First-principles data

Task: estimate the transition-state theory on RPBE//r²SCAN+rVV10 result for the reaction O-Ni(C5H5)* + NH3 → O-Ni(NH2)* + CpH (co-reactant's ligand exchange; following O-H* + NiCp2 → O-Ni(C5H5)* + CpH; the grafted Ni is bonded to one O of the surface) on silanol-terminated SiO<sub>2</sub>(101) in the α-cristobalite structure, α<sub>OH</sub> = 4.9 OH/nm² (single silanols only) (1.63 nm² cell) (remark: r2SCAN+rVV10 missed its lab check on barriers).
Answer: log10(k/s⁻¹) from the adsorbed state at 300 °C -5.8 and log10(k/s⁻¹) from the adsorbed state at 400 °C -3.1